Task: estimate the r²SCAN+U shifted to the HSE06 gap result for Sr₃CoNb₂O₉ (C2/m, #12).
Answer: refractive index in the long-wavelength limit 2.14, electronic contribution to the dielectric constant 4.58, n at 589 nm 2.21, birefringence in the long-wavelength limit 0.020, optical birefringence at 589 nm 0.020 and reciprocal dispersive power 20